TiAu₄(110) surface (I4/m), film thickness 13.6 Å by WC => electronic DOS in a window of about ±0.2 eV centered on the Fermi energy 0.506 states/eV per atom
PdTaNbS₆ (Cm), 2D sheet, thickness of 2 layers by rev-vdW-DF2 => electronic DOS in a window of about ±0.2 eV centered on the Fermi energy 0.158 states/eV per atom
PtNiSi2 (Pmc21), (010) surface, 17.3 Å film by DFT (PBE) => electronic DOS in a window of about ±0.2 eV centered on the Fermi energy 0.425 states/eV per atom
rock-salt ZrN(001) surface, film thickness 9.1 Å by DFT (PBE) => electronic DOS in a window of about ±0.2 eV centered on the Fermi energy 0.422 states/eV per atom
SrCd (Pm-3m) by DFT (PBEsol) => electronic DOS in a window of about ±0.2 eV centered on the Fermi energy 0.682 states/eV per atom, Fermi velocity averaged over the Fermi surface 5.799 10⁵ m/s
TaMo (Cmmm), (100) surface, 8.0 Å film by DFT (PBE) => electronic DOS in a window of about ±0.2 eV centered on the Fermi energy 1.104 states/eV per atom
NiSe(112̄0) surface (R3m), film thickness 9.8 Å by DFT (PBE) => electronic DOS in a window of about ±0.2 eV centered on the Fermi energy 0.534 states/eV per atom
Ca2N (R-3m), (11-20) surface, 8.9 Å film by DFT-LDA => electronic DOS in a window of about ±0.2 eV centered on the Fermi energy 0.332 states/eV per atom
ordered PtGe₀.₅Si₀.₅(100) surface (Pmn2₁), film thickness 7.3 Å by DFT (PBE) => electronic DOS in a window of about ±0.2 eV centered on the Fermi energy 0.406 states/eV per atom
beta-AuSe (C2/m), (010) surface, 5.6 Å film by r2SCAN meta-GGA => electronic DOS in a window of about ±0.2 eV centered on the Fermi energy 0.431 states/eV per atom
NiFe, (101) thin film, ≈10 Å thick, Fe → Mn substitution at the outermost Fe sites by DFT (PBE) => electronic DOS in a window of about ±0.2 eV centered on the Fermi energy 0.751 states/eV per atom, degree of spin polarisation around EF -42.18 %, largest on-site spin moment 3.475 Bohr magnetons
theta-Al₂Cu(100) surface (I4/mcm), film thickness 9.1 Å by DFT (PBE) (remark: doubtful) => electronic DOS in a window of about ±0.2 eV centered on the Fermi energy 0.396 states/eV per atom